Calculated properties

compound  symmetry  case  theory  remark  calculated energy gap [eV]
monoclinic W2Mo8Cr (100)  C2/m, #12  thickness t = 15.3 Å  r2SCAN+rVV10  -  0.0
PdCuSn  I4/mmm  (001) surface, 6.8 Å film  HSEsol  -  0.0
SrAu5Zn  -  slab cut parallel to the (100) plane, thickness ~11 Å, Pt replacing the outermost Au atoms  hybrid DFT (HSE06)  -  0.0
monoclinic Mo2SSe2Te  Cm, #8  nanosheet, 1 layer thick  HISS  -  1.9
Ti6AlSn  P-3m1  -  hybrid DFT (HSE06)  -  0.0
ZrRh5Al4  -  slab cut parallel to the (101) plane, thickness ≈ 9 Å, indices referred to the ordered cell, Ga substituted for the outermost Al  HSEsol  -  0.0
tetragonal Pd2Ni2AsP  P4mm, #99  -  hybrid DFT (HSE06)  -  0.0
HfZr2C3  P-3m1  (10-10) surface, 11.4 Å film  hybrid DFT (HSE06)  -  0.0
tetragonal TaAuAg  P4/nmm, #129  -  HISS  -  0.0
cubic ScRhPtZn  F-43m, #216  -  DFT-LDA  -  0.0
monoclinic PdNb2TeSe5  Cm, #8  -  HISS  -  0.0
tetragonal PtCu2Al (100)  I-4m2, #119  thickness t = 3.7 Å  hybrid DFT (HSE06)  -  0.0
trigonal SrLaPt2As2 (11-20)  P-3m1, #164  thickness t = 8.6 Å  AM05  -  0.0
Cd3ZnS2Te2  P3m1  (11-20) surface, 4.3 Å film  hybrid DFT (HSE06)  -  3.3
rhombohedral Ni2AuSn4 (11-20)  R-3m, #166  thickness t = 6.3 Å  HSEsol  -  0.0
YPdBC  -  slab cut parallel to the (100) plane, thickness ≈ 9 Å, indices referred to the ordered cell, Rh substituted for the outermost Pd  hybrid DFT (HSE06)  -  0.0
rhombohedral Hf2WTiC4 (11-20)  R3m, #160  thickness t = 7.9 Å  HSE12s  -  0.0
Y2ScAlO6  R-3  (11-20) surface, 5.5 Å film  HSE03  -  4.8
tetragonal Hg5S2Te3  I-4m2, #119  -  rMS-RPBEl  -  0.0
Sr2TcO4  -  (001) film, about 13 Å thick  DFT (PBEsol)  -  0.0
orthorhombic Lu2ZrO5 (110)  Cmcm, #63  thickness t = 7.6 Å  TASK  doubtful  5.4
triclinic Co8P8Te5Se3  P1, #1  -  GW (G0W0@PBEsol)  -  0.8
rhombohedral MgPbSe2 (11-20)  R3m, #160  thickness t = 12.0 Å  sX-LDA  -  1.9
monoclinic Y2ScIrGa3SnGe  Pm, #6  -  hybrid DFT (HSE06)  -  0.0